First-principles data

alpha-quartz GeO2 by PBE+D3 -> calculated lowest direct bandgap 2.955 eV [experimental value: band gap = 6.6 eV (hexagonal, quartz type)]
monoclinic Cd2Hg2SeTe3 (space group No. 8) by Stillinger-Weber (force field) -> Hill shear modulus 18.45 GPa, VRH Young's modulus 48.65 GPa, highest Gamma-point phonon wavenumber of the calculated cell 222.3 1/cm, mixing energy relative to Cd4SeTe3 and Hg4SeTe3 in the Cm structure -0.683 meV/atom, Voigt-Reuss-Hill Poisson ratio ν_VRH 0.319, longitudinal sound speed in the polycrystalline material 3.147 km s⁻¹
rhombohedral CoAgAs4 (space group No. 166), (11-20)-oriented surface, film thickness 8.4 Å by DFT-PBE -> average distance from each atom to its closest neighbor 2.436 Å, z_max − z_min of the slab's atomic positions 6.809 Å, minimum distance between any two atoms 2.327 Å
InGaS2 (space group P-6m2) by PET-OMat-S+D3(BJ) (machine-learned potential) -> C44 9.34 GPa
orthorhombic PtF4 (space group No. 43), (1 1 0)-oriented surface, film thickness 10.1 Å by DFT-PBE -> average distance from each atom to its closest neighbor 1.924 Å, z_max − z_min of the slab's atomic positions 9.601 Å, minimum distance between any two atoms 1.875 Å
trigonal TaWS2Se2 (space group No. 156), ε_biaxial = -2.4%, strain plane (0001) by DFT-r2SCAN -> D(E) averaged from about 0.4 eV below to about 0.4 eV above E_F 0.343 states/eV per atom
hcp Au (space group No. 194) by DFT-PBEsol -> D(E) averaged from about 0.2 eV below to about 0.2 eV above E_F 0.301 states/eV per atom, mean Fermi velocity ⟨v_F⟩ 12.87 10⁵ m/s
hexagonal W2MoC3 (space group No. 187), point defect P_C (next to 3 Mo and 3 W), doped with 16.7% phosphorus by DFT-r2SCAN -> D(E) averaged from about 0.4 eV below to about 0.4 eV above E_F 0.205 states/eV per atom